At the r2SCAN with spin-orbit coupling level, KInSn2 (P2_12_12_1) shows a VBM spin splitting (r2SCAN) of 244 meV, a spin splitting at the bottom of the conduction band with the r2SCAN meta-GGA of 49 meV and a valley splitting energy at the top of the valence band with the r2SCAN meta-GGA of 244 meV.